Crystal & Space group & System & Theory & Remark & Result \\
\hline
methylated a-SiO$_2$ representing SiOCH, with surface densities of 2.8 nm⁻² for Si-CH$_3$ and 1.4 nm⁻² for OH & - & reaction [C4H9O3P]H* + RuCp2 → [C4H9O3P]Ru(C5H5)* + CpH (RuCp2 = bis(cyclopentadienyl)ruthenium) at a full inhibitor layer of butylphosphonic acid (bound by BuPO3H2 + OH* → PC4H10O3* + H2O; 0.7 per nm²), 1.45 nm² cell & r2SCAN+rVV10 & one patch of a glass that a learned potential made; the slab may have a lower form & interatomic distance between the reacting hydrogen and carbon atoms at the transition state 1.38 Å; interatomic distance between the reacting ruthenium and oxygen atoms at the transition state 2.21 Å; interatomic distance between the reacting oxygen and hydrogen atoms at the transition state 1.21 Å; reacting Ru-C distance at the transition state, shortest of 5 2.13 Å; longest of the 5 reacting Ru–C distances at the transition state 3.08 Å \\
Si(111), with one H on each top Si atom & - & O atom (in C5H3F6O2; bonded to H and C; donating an H bond to O) of reacted hexafluoroacetylacetone (enol) (turned into C5H3F6O2 (with H from the slab, on Si)), coverage 0.87 per nm² & PBEsol ΔSCF on r2SCAN+rVV10 geometries & not checked against measurements; other products may be lower & core-level O 1s binding-energy shift (relative to O bonded to H and C in gaseous Hhfac) -2.24 eV \\
rutile TiO2 & P42/mnm & Ge on Ti's site & HSE06 & the host's gap is unsure & transition level ε(+2/0) measured from the VBM 0.37 eV; transition level ε(+2/0) measured down from the CBM 3.04 eV \\
a-InGaZnO$_4$ obtained at a quenching rate of 3 K ps⁻¹ & - & In atom (neighbours O at 2.02, 2.07, 2.12, 2.22 and 2.25 Å; nearest metal Ga at 3.07 Å; 2.33 Å from the defect) at an O vacancy (charge +2; the missing O was bonded to 3 In and 1 Zn; nearest metals In at 2.2 Å, In at 2.3 Å, In at 2.6 Å, Zn at 2.7 Å and Ga at 3.1 Å) & LAK ΔSCF on r2SCAN geometries & not checked against measurements; a learned potential made the glass; without the cell's charged background, about 0.2 eV higher per unit of positive charge & indium 3d core-level binding energy minus its mean value in the film without defects 0.25 eV \\
COOH* → CO* + OH* step on ruthenium/silicon-terminated CsCl-type RuSi(110) & - & - & optB88-vdW//rev-vdW-DF2 & the same calculation in rev-vdW-DF2 missed its lab check & intrinsic activation energy of the surface step, from the adsorbed reactant 0.36 eV \\
Si–N bond-breaking reaction of Si(NH$_2$)$_2$(OH)-NHSiH$_3$ (a cluster representing silicon nitride) with F⁻ and NH$_4$⁺ in water & - & 3 further explicit waters, etchant at 1 mol/L, its parts already together, associative path & LC-ωPBE-D3(BJ)/SMD//B3LYP-D4 & this method missed its lab check; the change with temperature is unreliable; probably overstates the barrier, as another protonated group would leave first; ωB97M-V's Si-N barriers are far below those from measured etch rates & base-10 logarithm of the per-bond Eyring rate in s⁻¹ at 80 °C and a pre-associated etchant concentration of 1 mol L⁻¹ 4.3 \\
In-Ga-Zn oxide (amorphous, 1:2:1 metal atomic ratio) & - & O atom (bonded to 4 In; 2.88 Å from the defect) at an O vacancy (charge +2; the missing O was bonded to 2 In and 1 Ga; nearest metals In at 2.4 Å, Ga at 2.6 Å, Ga at 2.8 Å, In at 3.0 Å and Ga at 3.2 Å) & r2SCAN & not checked against measurements; a learned potential made the glass; without the cell's charged background, about 0.2 eV higher per unit of positive charge; with the core hole its sign may differ & O 1s XPS binding energy shift (initial-state approximation) referenced to the mean of all O sites in the defect-free film 0.04 eV; ΔE$_B$(O 1s, initial state) with respect to the same site in the defect-free cell 0.06 eV \\
an isolated pair of neutral Ge and Ag atoms & - & lowest electronic state found, relative to the separate atoms & scalar-relativistic PBE0 & not checked against measurements & interatomic potential at 0.7 Å 696.2 eV; interatomic potential at 0.8 Å 428.9 eV; interatomic potential at 0.9 Å 270.6 eV; interatomic potential at 1 Å 169.9 eV; interatomic potential at 1.1 Å 105.0 eV; interatomic potential at 1.2 Å 65.05 eV \\
the reaction Al(N(CH3)2)2(Cp)* → Al(N(CH3)2)(Cp)* + N(CH3)2* on Al/Rh-terminated RhAl(110) & - & - & optB88-vdW//rev-vdW-DF2 & the same calculation in rev-vdW-DF2 missed its lab check & intrinsic activation energy of the surface step, from the adsorbed reactant 0.55 eV; apparent activation barrier, referenced to the gas-phase reactant -2.16 eV \\
self-trapped holes (a peroxide at charge +2) in amorphous In-Ga oxide (In:Ga = 1:5) & - & on atoms within a few Å of an O site at the top of the valence band, originally bonded to Ga at 1.81 Å, Ga at 1.98 Å, In at 2.07 Å & r2SCAN & a learned potential made the glass; not checked against measurements, and a related check on crystals missed; one site in one model & transition level ε(+2/0) measured down from the CBM 2.01 eV; transition level ε(+2/0) measured from the VBM 0.05 eV \\
4-atom manganese nucleus on the surface of monolayer WSe$_2$ & - & unreacted with the surface & rev-vdW-DF2 & the same calculation in r2SCAN+rVV10 missed its lab check & energy of the heaped or upright form less the flat-lying form -0.44 eV \\
ZnEt2 adsorbed on bare β-Si3N4(0001) & - & coverage 0.67 per nm², intact & r2SCAN+rVV10 & the surface is metastable, as it has a lower form; at best metastable, as a reacted form is lower in r2SCAN+rVV10 & net QTAIM charge of the adsorbate 0.05 e; vacuum energy level shift on adsorption -0.79 eV \\
a-WO$_3$ with 4.1 OH/nm² (W native oxide model) & - & reaction BuPO3H2 → PC4H11O3(H)* (in which the surface's O-H bond parts, with what it took from the surface in brackets; BuPO3H2 = butylphosphonic acid), 1.46 nm² cell & optB88-vdW//r2SCAN+rVV10 & not checked against measurements; one patch of a glass that a learned potential made & energy of the adsorbed products relative to the separated reactants -1.79 eV \\
the gas-phase reaction Mo2F10 → 2 MoF5 & - & - & rev-vdW-DF2//PBE0-D3(BJ) & not checked against measurements; a ground state's spin is unsure & reaction enthalpy for dissociation at 298 K 95.9 kJ mol⁻¹ \\
Y- and Nb-codoped o-ZrO$_2$ (Pca2₁), Y at 6.25% and Nb at 6.25% of the cation sublattice & - & clamped to the polar phase's (001) plane at 0% biaxial strain, in its own lowest orientation, one quasi-random Zr28Y2Nb2O64 cell & HSE06 on r2SCAN+rVV10 geometries & not checked against measurements & highest occupied level relative to that of the polar Pca2_1 film, aligned at the anions 0.00 eV; CBM position referenced to the CBM of the polar Pca21 film, using anion alignment 0.00 eV \\
the gas-phase reaction Fe(vtms)(CO)4 → Fe(vtms)(CO)3 + CO & - & vtms: vinyltrimethylsilane & a collision-limit estimate on r2SCAN-D4//PBE0-D3(BJ) & not checked against measurements; a ground state's spin is unsure & log10 of an upper bound on the high-pressure rate constant in s⁻¹ at 200 °C 1.5; log10 of an upper bound on the high-pressure rate constant in s⁻¹ at 300 °C 4.3; log10 of an upper bound on the high-pressure rate constant in s⁻¹ at 400 °C 6.3 \\
Heusler Pd$_2$ZrAl & - & r2SCAN structure & r2SCAN & the lattice has imaginary phonons at 295 K in one or more functionals & ρ₀λ figure of merit in the constant-mean-free-path approximation 11.1 ×10⁻¹⁶ Ω m² \\
gas-phase EI fragmentation pathway IrO$_2$F$_2$ + e⁻ → IrOF$_2$ + O⁺ + 2e⁻ & - & - & ωB97M-V//ωB97X-D3(BJ) & not checked against measurements & reaction threshold energy from thermochemistry at 0 K 16.68 eV \\
CO$_2$ adsorbed on Si$_{0.5}$Ge$_{0.5}$(100) with OH on the Si and H on the Ge of each dimer, on alternate sides of the row & - & coverage 0.82 per nm², reacted: 1 of its O on 1 Si, its C on 1 Ge, inserted into a surface bond, and in the surface 1 Ge-Si bond opened & ωB97M-V//r2SCAN+rVV10 & not checked against measurements; one random arrangement of the alloy; other products may be lower & E$_{ads}$ for reactive adsorption from the gas phase (negative if exothermic) -0.81 eV \\
nickel monoaluminide & Pm$\bar{3}$m, cubic & point defect Co$_{\mathrm{Ni}}$ & PBEsol on r2SCAN geometries & - & local magnetic moment on Co 0.0 Bohr magnetons \\
a free-standing (110) film of 8 cation layers cut from monoclinic (P21/c) Hf0.5Zr0.5O2 & - & Hf and Zr in alternate planes, with 5 H2O taken up on each face per 38 Å² cell & r2SCAN+rVV10 & not checked against measurements; some molecules are loosely bound and turn easily; sensitive to the arrangement of H & ⟨M–O⟩ bond length of 3-coordinated O at the higher-vacuum-level termination 2.09 Å; average net Bader charge of O with 3 cation neighbors at the face with the higher E$_{vac}$ -1.30 e; average bond distance d$_{avg}$ on the higher-vacuum-level face for OH coordinated by 1 cation 2.10 Å; mean q$_{Bader}$ of OH bound to 1 cation (face with higher E$_{vac}$) -0.69 e; average bond length of OH bonded to 2 cations on the surface with the higher vacuum level 2.14 Å; average Bader charge of OH bonded to 2 cations on the surface with the higher vacuum level -0.68 e \\
bare (111) face of copper & - & benzoic acid adsorbed, 0.88 nm² cell & r2SCAN+rVV10 & - & adsorption energy for molecular (undissociated) adsorption, negative if favorable -1.00 eV \\
copper impurity at the CSL Σ7 (21$\bar{3}$0)[0001] symmetric tilt boundary in close-packed hexagonal ruthenium & - & one solute atom per 0.61 nm² & RPBE & only its sign in r2SCAN was checked against measurements; the host has moments that may be an artifact & Rice-Wang ΔW$_{sep}$ per solute, most favorable free-surface site on either side of the fracture (< 0 embrittling) -0.91 eV \\
amorphous In-Ga oxide (In:Ga = 3:1) & - & O atom (bonded to 4 In; 3.26 Å from the defect) (the higher in shift of 2 such) at interstitial H (charge -1; as H on metal; nearest metals In at 1.8 Å, In at 1.9 Å, Ga at 2.8 Å, Ga at 3.0 Å and Ga at 3.7 Å) & r2SCAN & not checked against measurements; a learned potential made the glass; usually not the lowest form at this charge; without the cell's charged background, about 0.2 eV higher per unit of positive charge; with the core hole its sign may differ & O 1s XPS binding energy shift (initial-state approximation) referenced to the mean of all O sites in the defect-free film 0.33 eV; ΔE$_B$(O 1s, initial state) with respect to the same site in the defect-free cell -0.12 eV \\